[HSE06@PBE] Ga2AlAs2Sb (space group Imm2, No. 44), -2.25% uniaxial strain along [100], other dimensions held: calculated band gap = 1.07 eV
[DFT-PBEsol] titanium vanadium oxide (Ti3VO8) (space group C2/m, No. 12), +0.75% biaxial strain in the (100) plane: largest spin moment on one atom = 0.673 μB, energy relative to the unstrained cell = 1.119 meV/atom, mean in-plane stress, positive in tension = 2.384 GPa
[AM05] LiPtF6 (space group R-3), -0.5% uniaxial strain along [0001]: density of states within about 0.2 eV of the Fermi level = 0.928 states/eV per atom
[MACE-MPA-0 (machine-learned potential)] nickel mercury silicide (NiHgSi4) (space group P4/mmm, No. 123), at 6 GPa: volume = 16.0 Å³ per atom
[SevenNet-l3i5 (machine-learned potential)] potassium scandium ruthenium oxide (KScRu2O6) (space group I-42m, No. 121): formation energy = -1.53 eV per atom
[DFT-PBE] wurtzite aluminum antimonide, +1% biaxial strain in the (10-10) plane: energy relative to the unstrained cell = 1.880 meV/atom, mean in-plane stress, positive in tension = 1.010 GPa
[DFT-r2SCAN] Nb7NiSi8 (space group Pm): density of states within about 0.4 eV of the Fermi level = 0.433 states/eV per atom
[MACE-MPA-0 (machine-learned potential)] WReSSe3, sheet, -1.5% biaxial strain in its plane: energy relative to the unstrained cell = 8.122 meV/atom, mean in-plane stress, positive in tension = -2.830 N/m